- the aqueous cleavage of the Ge-Ge bond of Ge(OH)3-GeH3 (a cluster model of germanium) by water (helped by NH3), 3 further explicit waters, etchant at 1 mol/L, associative path: ωB97M-V/C-PCM//B3LYP-D4 (remark: this method missed its lab check) relative Gibbs energy of the post-reaction complex (25 °C, separated reactants as zero) 33.5 kJ/mol
- divanadium nitride (V2N) (P-31m, No. 162), vacancy-mediated Ge diffusion, at a V lattice site with a paired V vacancy, rich limits bounded by the pure elements or by spontaneously forming vacancies, no competing compounds included: RPBE on r²SCAN geometries (remark: the same calculation in r2SCAN missed its lab check; diffusion in real samples may be far faster) Q with thermal equilibrium vacancies (V-rich limit) 4.62 eV, Q with thermal equilibrium vacancies (N-rich limit) 3.35 eV
- an extra Li atom in amorphous TiB2, relaxed from the largest voids, mean over sites: RPBE on r²SCAN geometries (remark: not checked against measurements; a learned potential made the glass; the glass settled further at some sites) solution energy relative to bulk Li -0.20 eV
- β-gallium oxide, (Sn_Ga–C_O) defect complex, lowest formation energy configuration for each q: HSE06 (remark: not checked against measurements) relaxation volume for q = -1, E_F at the VBM 16.4 Å3, relaxation volume in charge state -1 with the Fermi level at the conduction band minimum 9.0 Å3, strain derivative of the defect formation energy, dE_f/dε, for biaxial tension in the (001) plane, q = -1, E_F at the VBM -281 meV/%, strain derivative of the defect formation energy under uniaxial tension along [100], charge state -1, Fermi level at the VBM -79 meV/%
- AlAs (F-43m), in shear on (111) along [-1-12], other stresses relaxed: RPBE (remark: not checked against measurements; in r2SCAN an instability sets in before the peak) shear strain (engineering) at peak stress 29.9 %
- clean Si(001)-2×1 with +1.5% in-plane biaxial strain, reaction Bi (second layer) + Si (top layer) → Bi (top layer) + Si (second layer) (direct exchange between the top two layers; the two bonded atoms swap places directly, with no adatom or vacancy to help), cell cross-section 2.44 nm² parallel to the surface: rev-vdW-DF2//r²SCAN+rVV10 (remark: not checked against measurements; a bare dimer is flat rather than buckled in some state; on this stretched face a flat dimer may be lower) reaction energy ΔE -1.18 eV, ΔE_r to the product at the lowest-energy site found -1.36 eV
- 3C-silicon carbide, point defect Cr_i, charge state +1, 5 unpaired electrons, free-carrier scattering neglected, defect concentration 1 × 10²⁰ cm⁻³: r²SCAN + T-matrix and Boltzmann transport (remark: this method missed its lab check on dopants that give free carriers; the defect's scattering is probably a little low; leaves out scattering by the defect's spin or reorientation; may not be converged in the phonon mesh) κ_L (300 K, boundary MFP 20 nm) 27.0 W/m·K, κ_L (300 K, boundary MFP 100 nm) 55.1 W/m·K, κ_L (300 K, boundary MFP 1000 nm) 95.8 W/m·K
- 2H-aluminum nitride, point defect Tc_Al, charge +2, spin 1, about C3v symmetry, nucleus: Al with 4 N at 1.86 to 1.96 Å, 3.18 Å from the atom with the most spin, mean of 6 alike: DD-PBE0 on HSE06 geometries (remark: the isotropic part lacks core polarization) isotropic component of the aluminum-27 hyperfine interaction 8.53 MHz, b(²⁷Al) = (A_∥ − A_iso)/2 1.26 MHz